{"formula": "K4BeSb2", "sg": "R-3m", "xc": "PET-OMat-S (machine-learned potential)", "shear modulus (VRH average) [GPa]": 4.45, "E_VRH [GPa]": 11.98, "C11 [GPa]": 23.19, "C12 [GPa]": 8.60, "C13 [GPa]": 5.47, "C33 [GPa]": 32.19}
{"formula": "Ta2MoN3", "sg": "P-6m2", "xc": "PET-MAD-S 1.6 (machine-learned potential)", "shear modulus (VRH average) [GPa]": 166.1, "E_VRH [GPa]": 413.4, "C11 [GPa]": 518.4, "C12 [GPa]": 166.7, "C13 [GPa]": 110.9, "C33 [GPa]": 610.5}
{"formula": "cubic barium fluoride", "sg": "Fm-3m", "experiment": "shear modulus 25.49 GPa (fluorite, single crystal, 298 K, Hill average of single-crystal constants, ultrasonic pulse), Young's modulus 65 GPa, C11 92 GPa (single crystal, 298 K), C12 41.57 GPa (single crystal, 298 K), C44 25.68 GPa (single crystal, 298 K)", "xc": "GGA-PBEsol", "shear modulus (VRH average) [GPa]": 26.05, "E_VRH [GPa]": 68.61, "C11 [GPa]": 96.71, "C12 [GPa]": 45.31, "C44 [GPa]": 26.29, "max. Γ phonon freq. (computed cell) [cm^-1]": 318.9}
{"formula": "AlGa3Sb4", "sg": "P-43m", "xc": "PET-OMAD-S (machine-learned potential)", "shear modulus (VRH average) [GPa]": 27.01, "E_VRH [GPa]": 68.30, "max. Γ phonon freq. (computed cell) [cm^-1]": 308.8, "E_mix (ref. GaSb and AlSb, both F-43m) [meV/atom]": 2.857, "Voigt-Reuss-Hill Poisson ratio ν_VRH": 0.265, "HV (empirical estimate) [GPa]": 4.078}